DFT results

We ran HSE06 ΔSCF on r2SCAN+rVV10 geometries on a surface As atom (bonded to 2 Ga, and to O of the adsorbate; 1.3 Å above the adsorbate-free surface's top heavy atom) beside intact adsorbed O3 on bare GaAs(110) (coverage 0.74 per nm²) (remark: its lab check passed, but had no case like this; its calibration, in a metal, may not carry over; at best metastable, as a reacted form is lower; a bond of the surface opens) and found that its As 3d5/2 binding energy (referenced to the vacuum level of the adsorbate-free surface, calibrated to one measured line) is 46.51 eV.